Calculated properties

Within DFT (PBEsol), the monoclinic polymorph of ZrO₂ (space group P21/c) (polar-phase (111) in-plane lattice, ε_∥ = 0%, this phase in its lowest-energy epitaxial orientation) (remark: not checked against measurements; the monoclinic phase is strongly distorted) is found to have a shortest edge of the pseudocubic cell of 5.086 Å, a middle edge of the pseudocubic cell of 5.184 Å and a longest edge of the pseudocubic cell of 5.399 Å.

Hf₀.₅Zr₀.₅O₂ with the monoclinic P21/c structure, Ca acceptors on 3.12% of the cation sublattice, O-site vacancies (1.56%) providing charge compensation (Zr₁₆Hf₁₅CaO₆₃ SQS supercell, one configuration, matched to the polar phase's (111) plane at +1% biaxial strain, own lowest-energy orientation) was studied in DFT (PBEsol) (remark: not checked against measurements), where its shortest edge of the pseudocubic cell equals 4.932 Å, its middle edge of the pseudocubic cell equals 5.089 Å and its longest edge of the pseudocubic cell equals 5.301 Å.